DFT results

formula  space group  theory  result
KGaSe2  I4/mcm, #140  DFT-r2SCAN  ion-clamped dielectric constant 5.19
NaBO2  R-3c  DFT-r2SCAN  ion-clamped dielectric constant 1.84; frequency of the lowest-lying optical mode -90 cm^-1; frequency of the highest optical mode at the Γ point (LO–TO splitting included) 1565 cm^-1